Simulation summary

compound & symmetry & case & method & remark & result & experiment \\
\hline
ordered In$_{0.6}$Al$_{0.4}$Sb$_{0.8}$As$_{0.2}$ & Imm2 & - & DFT (PBEsol) & - & transverse acoustic velocity v$_T$ in polycrystalline form 2.180 km/s; Debye temperature derived from elastic moduli 230.4 K & - \\
CSi$_5$ & C222 & +4.5% biaxial strain in the (010) plane & Tersoff (force field) & - & V/N 16.7 Å3/atom & - \\
ScZrNO$_2$ & Imma & - & PBEsol0 & - & strong-absorption edge at α = 10 × 10⁴ cm⁻¹ 3.706 eV; reflectivity at 589 nm 20.33 %; RI at 589 nm 2.626; imaginary part of the refractive index at 589 nm 0.194; RI at 193 nm 2.165; imaginary part of the refractive index at 193 nm 1.471 & - \\
MgIn$_2$AlSn$_2$ & Ibam & - & optB88-vdW & doubtful & average DOS within approximately ±0.4 eV of the Fermi level 0.333 states/eV per atom & - \\
Cu$_6$Fe$_2$ZrS$_8$ & P$\bar{4}$m2 & - & MACE-MPA-0 (machine-learned potential) & not the ground state & V/N 18.2 Å3/atom & - \\
KLaSSe & R3m & - & TASK & - & calculated bandgap 3.71 eV & - \\
Na$_2$ZnSnSe$_4$ & I$\bar{4}$2m & - & DFT (PBEsol) & - & single-crystal elastic constant C13 10.93 GPa; single-crystal elastic constant C33 89.47 GPa; single-crystal elastic constant C44 10.56 GPa; Poisson's ratio (Voigt–Reuss–Hill average) 0.312 & - \\
zincblende ZnTe & - & - & MACE-MPA-0 (machine-learned potential) & - & bulk elastic modulus 46 GPa & bulk modulus = 51 GPa (cubic ZnS type, mean cation polyhedral modulus, equals crystal's by symmetry) \\
Ta$_2$TiSi$_3$C$_6$ & P3m1 & +1% biaxial strain in the (11-20) plane & HSEsol & doubtful: the average over energy may be far from the value at the Fermi level itself, and can even change the other way & average DOS within approximately ±0.4 eV of the Fermi level 0.251 states/eV per atom & - \\
C$_9$H$_6$AuClN$_3$PS$_3$ & P$\bar{1}$ & at 6 GPa & HISS & doubtful & average electron effective mass 3.24 m_e & - \\
CuFeBr$_2$I$_2$ & P1 & - & HSE06 hybrid DFT & - & V/N 36.9 Å3/atom & - \\
CoNiPt2 & Pmm2 & - & DFT (PBEsol) & - & average DOS within approximately ±0.4 eV of the Fermi level 1.289 states/eV per atom; spin polarisation near the Fermi level -40.87 %; maximum spin magnetic moment on a single atom 1.901 μ_B; relative energy taking the Pmmm atomic ordering with 17% unlike-species pairs as zero -4.538 meV atom⁻¹ & - \\
GeMnSe$_4$ & C2/m & - & rVV10 & - & average DOS within approximately ±0.2 eV of the Fermi level 0.419 states/eV per atom; spin polarisation near the Fermi level -9.22 %; isotropic shear modulus μ (Hill approximation) 17.62 GPa; aggregate Young's modulus Y (VRH) 46.48 GPa; maximum spin magnetic moment on a single atom 2.758 μ_B; Poisson's ratio (Voigt–Reuss–Hill average) 0.319 & - \\
V$_3$Co$_2$ & C2/c & - & HSE06 hybrid DFT & - & V/N 11.8 Å3/atom & - \\
ordered W$_{0.5}$Mo$_{0.5}$Si$_2$C$_3$ & P3m1 & - & SevenNet-0 (machine-learned potential) & - & bulk elastic modulus 215 GPa & - \\
Os$_4$FeGa$_5$ & P4/mmm & - & DFT (PBEsol) & - & calculated bandgap 0.00 eV & - \\
Mg$_3$Hg$_3$S$_4$Se$_2$ & P3m1 & - & r2SCAN0 & - & calculated minimum direct energy gap 2.055 eV & - \\
Ti8C2N3 & C2/m & at 3 GPa & DFT-LDA & - & calculated bandgap 0.00 eV & - \\
Ta5Ru & Cmmm & - & HISS+SOC & - & average DOS within approximately ±0.2 eV of the Fermi level 0.617 states/eV per atom & - \\
Ta2W3Ge & Cmmm & - & BEEF-vdW & - & E$_{form}$ 0.07 eV atom⁻¹ & - \\
Sc$_4$CSeS$_2$ & P$\bar{1}$ & +2.4% biaxial strain in the (001) plane, other dimensions held & PET-OMat-S (machine-learned potential) & - & energy relative to the unstrained structure 14.11 meV atom⁻¹; mean in-plane stress σ$_∥$ (positive = tensile) 5.157 GPa & - \\
Ru$_3$Ga$_2$B$_2$ & Cmmm & +1.2% uniaxial strain along [001] & r2SCAN meta-GGA & - & average DOS within approximately ±0.2 eV of the Fermi level 0.458 states/eV per atom; energy relative to the unstrained structure 1.778 meV atom⁻¹; stress along the uniaxial loading direction (positive for tension) 3.476 GPa & - \\
Ta$_2$V$_2$Cr$_7$FeMo$_4$ & I$\bar{4}$2m & - & r2SCAN meta-GGA & doubtful & V/N 14.1 Å3/atom & - \\
alpha-Bi2SeO5 & Aem2 & +1.5% biaxial strain in the (010) plane & rVV10 & - & energy relative to the unstrained structure 2.331 meV atom⁻¹; mean in-plane stress σ$_∥$ (positive = tensile) 1.477 GPa & - \\